Computed values

Task: estimate the r²SCAN+D3(BJ) result for a neutral rhodium-on-antimony antisite defect (5-fold site) in La2YRh4Sb3 (#115) (30-atom supercell).
Answer: density of states N(E) averaged over approximately EF ± 0.4 eV 0.649 states/eV per atom

Q: What does HSE06 give for zinc incorporated on the palladium sublattice (site 1 of 2) in Pd3Au12In (#123) (1 out of 6)?
A: The density of states N(E) averaged over approximately EF ± 0.4 eV is 0.272 states/eV per atom.

Q: What does r2SCAN give for a neutral hydrogen interstitial in MgIrP (#62) (24-atom supercell)?
A: The density of states N(E) averaged over approximately EF ± 0.4 eV is 0.319 states/eV per atom.

Q: What does r2SCAN give for cobalt incorporated on the palladium sublattice in Pt6PdAl (#123) (1 out of 4)?
A: The density of states N(E) averaged over approximately EF ± 0.4 eV is 0.846 states/eV per atom, the electron spin polarization in an energy window around EF is -3.27 %, the total spin magnetic moment of the cell is 3.304 Bohr magnetons and the highest spin moment of any atom is 2.340 Bohr magnetons.

Q: What does PBEsol give for germanium incorporated on the gallium sublattice (5-fold site) in LaGa6 (#125) (1 out of 24)?
A: The density of states N(E) averaged over approximately EF ± 0.4 eV is 0.233 states/eV per atom.

Task: estimate the PBEsol result for Au3Cu8 (#12).
Answer: density of states N(E) averaged over approximately EF ± 0.4 eV 0.299 states/eV per atom

Task: estimate the PBEsol result for Mg5Rh4Bi (#123).
Answer: density of states N(E) averaged over approximately EF ± 0.4 eV 0.558 states/eV per atom

Q: What does HSE06 give for a neutral scandium-on-barium antisite defect (site 2 of 2) in Ba3ScBi2O9 (#164) (30-atom supercell)?
A: The density of states N(E) averaged over approximately EF ± 0.4 eV is 0.045 states/eV per atom.

Task: estimate the optPBE-vdW result for a neutral gallium-on-gold antisite defect in ZrAuGaSn (#47) (32-atom supercell).
Answer: density of states N(E) averaged over approximately EF ± 0.4 eV 0.439 states/eV per atom

Task: estimate the r²SCAN+rVV10 result for MgNi2Cu3 (#166).
Answer: density of states N(E) averaged over approximately EF ± 0.4 eV 0.610 states/eV per atom

Q: What does r2SCAN give for a neutral silicon-on-nickel antisite defect (site 1 of 2) in CoNi3Si8 (#69) (24-atom supercell)?
A: The density of states N(E) averaged over approximately EF ± 0.4 eV is 0.270 states/eV per atom.

Task: estimate the r²SCAN+D3(BJ)-ATM result for ZrVAg2Ga4 (#99) (remark: doubtful: the cells may be in different spin or electronic states, so their differences needn't come from the stated change).
Answer: density of states N(E) averaged over approximately EF ± 0.4 eV 0.546 states/eV per atom

Task: estimate the WC result for Cd substituting for In in Ca2Au3InAl4 (P-4m2) (1 in 4).
Answer: density of states N(E) averaged over approximately EF ± 0.4 eV 0.415 states/eV per atom

Q: What does HSEsol give for Mo2GaC MAX phase (P63/mmc)?
A: The density of states N(E) averaged over approximately EF ± 0.4 eV is 0.434 states/eV per atom.

Q: What does r²SCAN-L give for the neutral nitrogen vacancy in Ti6Ga2N (#123) (36-atom supercell)?
A: The density of states N(E) averaged over approximately EF ± 0.4 eV is 1.093 states/eV per atom.

Q: What does r2SCAN give for zirconium incorporated on the tantalum sublattice in Ta2MoMn (#123) (1 out of 16)?
A: The density of states N(E) averaged over approximately EF ± 0.4 eV is 0.632 states/eV per atom.

Task: estimate the r²SCAN+rVV10 result for copper incorporated on the chromium sublattice in C11b Cr2Al (#139) (1 out of 18).
Answer: density of states N(E) averaged over approximately EF ± 0.4 eV 0.663 states/eV per atom

Q: What does GAM give for Nb substituting for V (next to 8 V) in V7Ru (Im-3m) (1 in 28)?
A: The density of states N(E) averaged over approximately EF ± 0.4 eV is 1.351 states/eV per atom.

Q: What does PBEsol give for Cu2GaFeS4 (#5) (remark: doubtful: it relaxed to a cell whose proportions differ from the given one's by over 8%)?
A: The density of states N(E) averaged over approximately EF ± 0.4 eV is 0.490 states/eV per atom, the electron spin polarization in an energy window around EF is -14.62 % and the highest spin moment of any atom is 3.076 Bohr magnetons.

Task: estimate the r2SCAN result for the neutral tantalum vacancy (site 2 of 2) in MgTa3B8 (#191) (48-atom supercell).
Answer: density of states N(E) averaged over approximately EF ± 0.4 eV 0.230 states/eV per atom

Task: estimate the PBEsol result for bismuth incorporated on the tin sublattice (site 1 of 4) in Sn2Ge3 (#8) (1 out of 12).
Answer: density of states N(E) averaged over approximately EF ± 0.4 eV 0.178 states/eV per atom

Task: estimate the r²SCAN+SOC result for the neutral niobium vacancy (site 1 of 2) in Nb3WMo4 (#123) (32-atom supercell).
Answer: density of states N(E) averaged over approximately EF ± 0.4 eV 0.663 states/eV per atom

Task: estimate the HSE06 result for manganese incorporated on the magnesium sublattice in MgY4AuZn2 (#166) (1 out of 4).
Answer: density of states N(E) averaged over approximately EF ± 0.4 eV 0.562 states/eV per atom, electron spin polarization in an energy window around EF -0.10 %, total spin magnetic moment of the cell 4.237 Bohr magnetons and highest spin moment of any atom 4.718 Bohr magnetons

Q: What does HSE06+D3(BJ) give for As substituting for Se (site 3 of 4) in Hf3TiSe8 (P2/m) (12.5% As)?
A: The density of states N(E) averaged over approximately EF ± 0.4 eV is 0.192 states/eV per atom.